Computed values

r2SCAN+D3(BJ)-ATM predicts that a neutral Ti vacancy (14-fold site) in Ti3IrO (I4/mcm) (30-atom cell, from the pure elements) has an E_f of 2.12 eV.
HSE06 predicts that a neutral B interstitial in Sr2H3B5O11 (C2) (42-atom cell, from the pure elements) has an E_f of 2.35 eV.